DFT results

Ta5Si3 in Fmmm; HSE06; density of states N(E) averaged over approximately E_F ± 0.4 eV 0.296 states/eV per atom
Sc3As2Te in I4/mmm, neutral As vacancy, 30-atom host supercell; PBEsol; density of states N(E) averaged over approximately E_F ± 0.4 eV 0.425 states/eV per atom